Calculated properties

Task: estimate the r2SCAN+rVV10 result for an adsorbed W monomer on ML 1T-HfSe$_{2}$.
Answer: distance to the nearest Se atom (at its lowest site) 2.43 Å, height above the clean surface's outermost atom (at its lowest site) 0.57 Å, Bader charge (at its lowest site) 0.41 e and magnitude of its Hirshfeld spin moment (at its lowest site) 0.00 μB